| Crystal | System | Method | Remark | Result |
|---|---|---|---|---|
| amorphous In-Ga-Zn oxide (In:Ga:Zn = 2:1:3) | O atom (bonded to 3 In; to 3 In and 1 Zn without the defect; 2.60 Å from the defect) at an O vacancy (charge +2; the missing O was bonded to 3 In and 1 Ga; nearest metals In at 2.2 Å, In at 2.3 Å, In at 2.5 Å, Ga at 2.6 Å and Ga at 3.1 Å) | HSE06 on r²SCAN geometries | such values missed their lab check; a learned potential made the glass | quadrupole coupling C_Q of ¹⁷O 4.98 MHz |
| non-crystalline In–Ga–Zn oxide with [In]:[Ga]:[Zn] = 1:4:1 | O atom (bonded to 1 In and 2 Ga at 1.84 to 2.14 Å), undefected host, quenched structure no. 4 | r²SCAN with semicore states | such values missed their lab check; a learned potential made the glass | quadrupole coupling C_Q of ¹⁷O 3.26 MHz |
| amorphous In-Ga-Zn oxide (In:Ga:Zn = 4:1:1) | O atom (bonded to 4 In at 2.16 to 2.24 Å), defect-free, quenched sample 7 | LAK on r²SCAN geometries | such values missed their lab check; a learned potential made the glass; the sign means little, as η is near 1 | quadrupole coupling C_Q of ¹⁷O 1.50 MHz |
| amorphous In-Ga-Zn oxide (In:Ga:Zn = 3:2:1) | O atom (bonded to 2 In and 2 Zn; 3.80 Å from the defect) at an O vacancy (charge 0; the missing O was bonded to 2 In, 1 Ga and 1 Zn; nearest metals In at 1.7 Å, Ga at 1.8 Å, Zn at 2.2 Å, In at 2.4 Å and In at 3.4 Å) | r2SCAN meta-GGA | such values missed their lab check; a learned potential made the glass | quadrupole coupling C_Q of ¹⁷O -1.73 MHz; field-gradient asymmetry η 0.67 |
| amorphous oxide of In and Ga in the atomic ratio 2:1 | O atom (neighbours Ga at 1.91 Å (which has 6 O), Ga at 1.98 Å (5 O), In at 2.05 Å (5 O), In at 2.55 Å (6 O); 2.38 Å from the defect) at an O vacancy holding one H (charge -1; as H on metal; the missing O was bonded to 2 In and 1 Ga; nearest metals Ga at 1.9 Å, In at 2.1 Å, In at 2.3 Å, In at 3.2 Å and Ga at 3.3 Å) | HSE06 on r²SCAN geometries | such values missed their lab check; a learned potential made the glass; metals trap two of the electrons, and in HSE06 such forms are almost never as stable as charge +1 | quadrupole coupling C_Q of ¹⁷O 4.41 MHz; field-gradient asymmetry η 0.45 |
| amorphous oxide of In and Zn in the atomic ratio 1:1 | O atom (bonded to 2 In and 3 Zn; to 2 In and 2 Zn without the defect; 2.67 Å from the defect) at an O vacancy (charge 0; the missing O was bonded to 2 In and 2 Zn; nearest metals Zn at 1.7 Å, In at 1.8 Å, In at 2.1 Å, Zn at 2.3 Å and Zn at 3.0 Å) | HSE06 on r²SCAN geometries | such values missed their lab check; a learned potential made the glass | quadrupole coupling C_Q of ¹⁷O -1.57 MHz |
| amorphous oxide of In and Zn in the atomic ratio 1:5 | O atom (bonded to 4 Zn at 1.95 to 2.07 Å), undefected host, quenched structure no. 5 | LAK on r²SCAN geometries | such values missed their lab check; a learned potential made the glass | quadrupole coupling C_Q of ¹⁷O 0.86 MHz |
| amorphous oxide of Ga and Zn in the atomic ratio 5:1 | O atom (bonded to 3 Ga; to 4 Ga without the defect; 2.30 Å from the defect) at an O vacancy holding one H (charge -1; as H on metal; the missing O was bonded to 2 Ga and 2 Zn; nearest metals Zn at 1.6 Å, Ga at 1.8 Å, Ga at 2.1 Å, Zn at 2.2 Å and Ga at 3.2 Å) | LAK on r²SCAN geometries | such values missed their lab check; a learned potential made the glass; metals trap two of the electrons | quadrupole coupling C_Q of ¹⁷O 4.08 MHz |
| amorphous oxide of In and Zn in the atomic ratio 5:1 | O atom (bonded to 2 In and 1 Zn; to 3 In and 1 Zn without the defect; 1.68 Å from the defect) at interstitial H (charge -1; as a hydroxyl; nearest metals Zn at 2.4 Å, In at 2.6 Å, In at 2.9 Å, In at 3.0 Å and In at 3.0 Å) | HSE06 on r²SCAN geometries | such values missed their lab check; a learned potential made the glass; the structure isn't a minimum in HSE06; it may ionize in a larger cell; metals trap two of the electrons, and in HSE06 such forms are almost never as stable as charge +1; includes a lasting rearrangement of the glass | quadrupole coupling C_Q of ¹⁷O -3.19 MHz |
| amorphous oxide of Ga and Zn in the atomic ratio 1:1 | O atom (bonded to 3 Ga; 2.37 Å from the defect) at an O vacancy holding one H (charge -1; as H on metal; the missing O was bonded to 2 Ga and 1 Zn; nearest metals Ga at 1.4 Å, Ga at 2.0 Å, Zn at 2.0 Å, Ga at 3.3 Å and Ga at 3.5 Å) | HSE06 on r²SCAN geometries | such values missed their lab check; a learned potential made the glass; metals trap two of the electrons; includes a lasting rearrangement of the glass | quadrupole coupling C_Q of ¹⁷O 5.94 MHz |
| amorphous oxide of In and Zn in the atomic ratio 1:3 | O atom (bonded to 4 Zn; 2.75 Å from the defect) at an O vacancy holding one H (charge -1; as H on metal; the missing O was bonded to 1 In and 3 Zn; nearest metals Zn at 1.9 Å, Zn at 2.0 Å, Zn at 2.1 Å, In at 2.2 Å and Zn at 3.1 Å) | LAK on r²SCAN geometries | such values missed their lab check; a learned potential made the glass; it may ionize in a larger cell; metals trap two of the electrons, and in HSE06 such forms are almost never as stable as charge +1 | quadrupole coupling C_Q of ¹⁷O -1.63 MHz |
| non-crystalline In–Ga–Zn oxide with [In]:[Ga]:[Zn] = 2:3:1 | O atom (bonded to 3 In and 1 Zn; 2.65 Å from the defect) at an O vacancy with one H 3.4 Å away (charge -1; as H on metal; the missing O was bonded to 2 In, 1 Ga and 1 Zn; the metals nearest to the vacant site are In at 1.5 Å, In at 1.8 Å, In at 2.6 Å, In at 2.8 Å and Ga at 3.4 Å) | LAK on r²SCAN geometries | such values missed their lab check; a learned potential made the glass; metals trap two of the electrons, and in HSE06 such forms are almost never as stable as charge +1 | quadrupole coupling C_Q of ¹⁷O -3.03 MHz |
| amorphous Ga-Zn oxide (Ga:Zn = 2:1) | O atom (bonded to 2 Ga and 2 Zn; 3.86 Å from the defect) at an O vacancy holding one H (charge +1; as H on metal; the missing O was bonded to 2 Ga and 1 Zn; nearest metals Ga at 1.7 Å, Zn at 2.0 Å, Ga at 2.5 Å, Zn at 2.9 Å and Ga at 3.1 Å) | r2SCAN meta-GGA | such values missed their lab check; a learned potential made the glass; includes a lasting rearrangement of the glass | quadrupole coupling C_Q of ¹⁷O 2.88 MHz; field-gradient asymmetry η 0.68 |
| amorphous oxide of In and Ga in the atomic ratio 1:2 | O atom (bonded to 2 In and 1 Ga; 2.18 Å from the defect) at an O vacancy with one H 4.3 Å away (charge +1; as H on metal; the missing O was bonded to 1 In and 2 Ga; the metals nearest to the vacant site are Ga at 1.9 Å, In at 2.0 Å, Ga at 2.3 Å, In at 2.9 Å and Ga at 3.5 Å) | HSE06 on r²SCAN geometries | such values missed their lab check; a learned potential made the glass | quadrupole coupling C_Q of ¹⁷O 5.67 MHz |
| amorphous oxide of In and Ga in the atomic ratio 1:5 | O atom (bonded to 1 In and 2 Ga at 1.86 to 2.20 Å) (the higher in coupling of 2 such), undefected host, quenched structure no. 8 | r²SCAN with semicore states | such values missed their lab check; a learned potential made the glass | quadrupole coupling C_Q of ¹⁷O 4.90 MHz |
| non-crystalline In–Ga–Zn oxide with [In]:[Ga]:[Zn] = 3:1:1 | O atom (neighbours Ga at 1.87 Å (which has 5 O), Zn at 1.91 Å (4 O), In at 2.07 Å (6 O); 2.4 Å from the defect) at an O vacancy holding one H (charge +1; as H on metal; the missing O was bonded to 1 In and 2 Ga; nearest metals Ga at 1.9 Å, Ga at 2.2 Å, In at 2.8 Å, In at 3.4 Å and In at 3.5 Å) | LAK on r²SCAN geometries | such values missed their lab check; a learned potential made the glass; the sign means little, as η is near 1 | quadrupole coupling C_Q of ¹⁷O 3.51 MHz; field-gradient asymmetry η 0.92 |
| amorphous In-Zn oxide (In:Zn = 2:1) | O atom (bonded to 4 In; 3.21 Å from the defect) at interstitial H (charge +1; as a hydroxyl; nearest metals Zn at 2.5 Å, In at 2.6 Å, In at 2.7 Å, In at 3.1 Å and Zn at 3.1 Å) | LAK on r²SCAN geometries | such values missed their lab check; a learned potential made the glass; includes a lasting rearrangement of the glass | quadrupole coupling C_Q of ¹⁷O 2.06 MHz |
| non-crystalline In–Ga–Zn oxide with [In]:[Ga]:[Zn] = 2:1:2 | O atom (bonded to 1 In and 2 Ga; 3.89 Å from the defect) at interstitial H (charge +1; as a hydroxyl; nearest metals Zn at 2.5 Å, Zn at 2.5 Å, Ga at 2.5 Å, In at 2.7 Å and In at 3.2 Å) | r2SCAN meta-GGA | such values missed their lab check; a learned potential made the glass | quadrupole coupling C_Q of ¹⁷O 5.63 MHz; field-gradient asymmetry η 0.25 |
| non-crystalline In–Ga–Zn oxide with [In]:[Ga]:[Zn] = 1:3:6 | O atom (bonded to 2 Ga and 1 Zn; 2.46 Å from the defect) at an O vacancy holding two H (charge 0; as two H on metals; the missing O was bonded to 1 Ga and 3 Zn; nearest metals Ga at 1.6 Å, Zn at 2.1 Å, Zn at 2.2 Å, Zn at 2.7 Å and Zn at 3.4 Å) | r2SCAN meta-GGA | such values missed their lab check; a learned potential made the glass | quadrupole coupling C_Q of ¹⁷O 4.72 MHz; field-gradient asymmetry η 0.69 |
| amorphous oxide of In and Ga in the atomic ratio 3:1 | O atom (bonded to 3 In at 2.01 to 2.20 Å), undefected host, quenched structure no. 5 | LAK on r²SCAN geometries | such values missed their lab check; a learned potential made the glass | quadrupole coupling C_Q of ¹⁷O 4.31 MHz |
| non-crystalline In–Ga–Zn oxide with [In]:[Ga]:[Zn] = 1:2:1 | O atom (bonded to 3 In and 1 Ga; 2.59 Å from the defect) at an O vacancy with one H 3.9 Å away (charge -1; as H on metal; the missing O was bonded to 1 In, 2 Ga and 1 Zn; the metals nearest to the vacant site are Ga at 1.8 Å, In at 2.0 Å, In at 2.2 Å, Zn at 2.5 Å and In at 3.2 Å) | HSE06 on r²SCAN geometries | such values missed their lab check; a learned potential made the glass; the structure isn't a minimum in HSE06; metals trap two of the electrons, and in HSE06 such forms are almost never as stable as charge +1 | quadrupole coupling C_Q of ¹⁷O 1.61 MHz |
| amorphous In-Ga-Zn oxide (In:Ga:Zn = 1:3:2) | O atom (of a hydroxyl; neighbours Zn at 2.08 Å (which has 4 O), Zn at 2.08 Å (4 O), In at 2.17 Å (6 O); H at 0.987 Å; 0.99 Å from the defect) at interstitial H (charge +1; as a hydroxyl; nearest metals Zn at 2.5 Å, Zn at 2.5 Å, In at 2.6 Å, In at 2.7 Å and In at 2.8 Å) | HSE06 on r²SCAN geometries | such values missed their lab check; a learned potential made the glass | quadrupole coupling C_Q of ¹⁷O -5.09 MHz; field-gradient asymmetry η 0.24 |
| amorphous InGaZnO4 cooled from the melt at 3 K/ps | O atom (bonded to 1 In and 2 Ga; 3.41 Å from the defect) at an O vacancy holding one H (charge +1; as H on metal; the missing O was bonded to 1 In, 1 Ga and 1 Zn; nearest metals Zn at 1.8 Å, In at 2.0 Å, Ga at 2.5 Å, Ga at 3.3 Å and In at 3.7 Å) | LAK on r²SCAN geometries | such values missed their lab check; a learned potential made the glass | quadrupole coupling C_Q of ¹⁷O 5.26 MHz |
| amorphous oxide of In and Ga in the atomic ratio 1:1 | O atom (bonded to 1 In and 2 Ga; 2.82 Å from the defect) at interstitial H (charge +1; as a hydroxyl; nearest metals Ga at 2.3 Å, Ga at 2.4 Å, Ga at 2.7 Å, Ga at 2.8 Å and In at 2.9 Å) | HSE06 on r²SCAN geometries | such values missed their lab check; a learned potential made the glass | quadrupole coupling C_Q of ¹⁷O 4.15 MHz |